DFT results

According to r2SCAN ΔSCF, interstitial Ta in monoclinic HfO2 (P21/c) (charge +1, atom: Hf with 7 O at 2.05 to 2.32 Å and 1 Ta at 2.57 Å, 2.6 Å from the defect) (remark: such values missed their lab check, which had only other elements; the frozen core may make Hf's shifts 10 to 20% too large; less sure, as charge may have moved towards the hole) has a Hf 4f XPS chemical shift relative to the defect-free host of -1.30 eV and a final-state contribution to the Hf 4f core-level shift relative to the perfect crystal of -0.64 eV.